Simulation summary

Formula & Space group & Method & Mean bond length between the Pd site and its 12 nearest neighbours [Å] \\
\hline
Ag$_2$Cu$_3$PdSn$_2$ & No. 6 & DFT-LDA & 2.766 \\
Fe$_3$CoPd$_8$ & No. 10 & DFT-LDA & 2.663 \\